Calculated properties

When the band of the antisymmetric Zr-Cl stretch of Cl bonded to Zr (one mode per cell) at the reacting site after the step Hf-O-H* + ZrCl4 → Hf-O-ZrCl3* + HCl (earlier: HfCl4 binds at O-H and loses Cl as HCl, then H2O replaces the grafted group's Cl with OH, releasing HCl (three times)) on α-cristobalite SiO₂(101) surface with 4.9 single silanol groups per nm² (cell covering 1.6 square nanometres) is calculated with r2SCAN+rVV10 (remark: not checked against measurements; the product may have lower forms), the out-of-plane IR intensity per cell is 46 km/mol. When the band of the skeletal bend at Mo bonded to Cl, two O and Si (mixed with the motion of the slab's own bonds; Mo-Cl stretch of Cl bonded to Mo; one mode per cell) at the reacting site after the step Si-H* + MoO2Cl2 → Si-MoO2Cl* + HCl on Si(111), with one H on each top Si atom (1.2 nm² cell) is calculated with DFT-PBEsol (remark: not checked against measurements; the product may have lower forms; less sure, as it couples to atoms that were held), the out-of-plane IR intensity per cell is 0.2 km/mol.